compound; method; remark; ΔE‡ for passage through the sheet, relative to the landing site [eV]
one V atom on free-standing pristine monolayer 1T-PtSe2; rev-vdW-DF2 on r2SCAN+rVV10 geometries; "not checked against measurements; a trap on the path costs more to leave"; 0.28